Simulation summary

La3VO6 (Cmc21) was studied in HSE06, on the structure from r2SCAN, where its electronic permittivity equals 4.05.
Within r²SCAN, ilmenite-type zinc metagermanate (R-3) is found to have an electronic permittivity of 4.01, a lowest optical vibration at Γ of 132 cm⁻¹ and a highest vibration at Γ, with the longitudinal shift of 709 cm⁻¹.
Within r²SCAN, Lu2Sn2O7 (lutetium stannate) (Fd-3m) is found to have an electronic permittivity of 4.06, a lowest optical vibration at Γ of 52 cm⁻¹ and a highest vibration at Γ, with the longitudinal shift of 764 cm⁻¹.
Within HSE, YBiO3 (R3c) is found to have an electronic permittivity of 4.28, a lowest optical vibration at Γ of 69 cm⁻¹ and a highest vibration at Γ, with the longitudinal shift of 631 cm⁻¹.
Within HSE06, on the structure from r2SCAN, inverse trirutile Cr2WO6 is found to have an electronic permittivity of 5.66.
Within HSE06, on the structure from r2SCAN, CaMnO3 (Pnma) is found to have an electronic permittivity of 6.89.
Within r²SCAN, ZrNbO4F (P2221) is found to have an electronic permittivity of 4.27, a lowest optical vibration at Γ of 98 cm⁻¹ and a highest vibration at Γ, with the longitudinal shift of 930 cm⁻¹.
Ba4TbO(BO3)3 (Cm) was studied in r²SCAN, where its electronic permittivity equals 3.11, its lowest optical vibration at Γ equals 30 cm⁻¹ and its highest vibration at Γ, with the longitudinal shift equals 1317 cm⁻¹.
Within r²SCAN, holmium titanate pyrochlore is found to have an electronic permittivity of 5.41, a lowest optical vibration at Γ of 19 cm⁻¹ and a highest vibration at Γ, with the longitudinal shift of 792 cm⁻¹.
Within r²SCAN, huttonite (thorium orthosilicate) is found to have an electronic permittivity of 3.79, a lowest optical vibration at Γ of 79 cm⁻¹ and a highest vibration at Γ, with the longitudinal shift of 1057 cm⁻¹.
GdNbO4 (I41/a) was studied in HSE06, on the structure from r2SCAN, where its electronic permittivity equals 4.26.
LiGdO2 (Pnma) was studied in HSE06, on the structure from r2SCAN, where its electronic permittivity equals 3.52.